DFT results

Compound; Symmetry; Method; Lowest optical-branch frequency at the BZ center (negative for an imaginary mode) [cm^-1]
Hf2V3Fe; P63/mmc; PET-OMat-S (machine-learned potential); 73.88
AgIn2Sn2; I4mm; PET-OMat-S (machine-learned potential); 12.29